LuIn2Bi2As (P-6m2), at 1 GPa by LDA => change in volume -2.933 %
TlGaSeTe (P4mm), pressure: 8 GPa by PBEsol => change in volume -15.07 %
Ruddlesden–Popper KLaTiO<sub>4</sub>, pressure: 5 GPa by PBEsol => change in volume -4.204 %
CuO (cupric oxide) (P4<sub>2</sub>/mmc), pressure: 8 GPa by PBE => change in volume -5.115 %
TaMoS<sub>4</sub> (P-6m2), pressure: 1.5 GPa by PBE+D3(BJ) => change in volume -2.599 %
Hf<sub>5</sub>Al<sub>2</sub>C<sub>3</sub> (R-3m), pressure: 8 GPa by PBE => change in volume -4.745 %
ordered Si<sub>0.5</sub>Sn<sub>0.5</sub> (I-4m2), pressure: 2 GPa by r²SCAN => change in volume -2.654 %
LuPb<sub>2</sub>AsO<sub>6</sub> (P4/mmm), pressure: 5 GPa by r²SCAN => change in volume -3.159 %
CoAuCu (P3m1), pressure: 7.5 GPa by PBE => change in volume -4.264 %
In2SbBi (P4mm), at 3 GPa by PBE+D3(BJ) => change in volume -6.155 %
Ca<sub>3</sub>WO<sub>6</sub> (tricalcium tungstate) (R-3), pressure: 4 GPa by PBEsol => change in volume -3.143 %
KAgBrI (R3m), pressure: 1 GPa by PBE => change in volume -4.655 %
Ti<sub>2</sub>BiAlO<sub>6</sub> (P4/mmm), pressure: 10 GPa by r²SCAN => change in volume -4.668 %
ordered In<sub>0.4</sub>Ga<sub>0.6</sub>P (R3m), pressure: 6 GPa by PBEsol => change in volume -6.601 %
BaAl<sub>2</sub>ZrO<sub>6</sub> (R32), pressure: 3 GPa by PBEsol => change in volume -1.652 %
CaAl<sub>2</sub>ZrO<sub>6</sub> (R32), pressure: 3 GPa by PBEsol => change in volume -1.496 %
Ag2CuSn (P3m1), at 5 GPa by r²SCAN => change in volume -5.026 %
YNbSe<sub>2</sub>Te<sub>2</sub> (P-6m2), pressure: 4 GPa by r²SCAN+D3(BJ) => change in volume -8.051 %
Li<sub>4</sub>AgBr<sub>5</sub> (I4/mmm), pressure: 2 GPa by PBE => change in volume -5.944 %
ordered Hg<sub>0.5</sub>Zn<sub>0.5</sub>Se (P3m1), pressure: 1.5 GPa by PBE => change in volume -2.881 %
NiClI (R3m), pressure: 1 GPa by PBE+D3(BJ) => change in volume -3.551 %
LuYAl2O6 (P4/mmm), at 4 GPa by PBEsol => change in volume -1.751 %
Pb2ZrTiO6 (P4/mmm), at 2.5 GPa by PBE => change in volume -1.470 %
NaLiNb<sub>2</sub>O<sub>6</sub> (R3), pressure: 4.5 GPa by PBEsol => change in volume -3.679 %
InGeSbTe<sub>4</sub> (I-4m2), pressure: 8 GPa by PBEsol => change in volume -12.16 %
PbSnSbBi (R3m), pressure: 0.5 GPa by PBE => change in volume -1.472 %
MoVN2 (P4/mmm), at 20 GPa by PBEsol => change in volume -4.974 %
Cu2CdSnO4 (P-3m1), at 1 GPa by PBE+D3(BJ) => change in volume -1.848 %
TiMoN<sub>2</sub> (P6<sub>3</sub>/mmc), pressure: 16 GPa by PBEsol => change in volume -4.325 %
In<sub>3</sub>Ga<sub>2</sub>P<sub>3</sub>As<sub>2</sub> (R3m), pressure: 3 GPa by PBEsol => change in volume -4.019 %
NbWAl<sub>6</sub> (P4/mmm), pressure: 12 GPa by r²SCAN => change in volume -6.857 %
ZrTaCSi (R3m), pressure: 4 GPa by PBE => change in volume -2.184 %